Computed values

Calculations on Ta2V2C3 (C2/m) (temperature: 1600) with PET-MAD yield a difference between the highest and lowest coefficients of linear thermal expansion along the lattice axes over 300–1600 K, from molecular dynamics with a universal machine-learning interatomic potential of 3.5 ×10⁻⁶ K⁻¹.
With r2SCAN meta-GGA, we obtain for the (100) surface of Pb8Zr4Ti3SnO24 (I4mm) a γ_surf of 0.8 J m⁻².